Task: estimate the r2SCAN+rVV10 result for a (10-14)-oriented CdInSbTe surface [#160].
Answer: surface energy 0.57 J/m2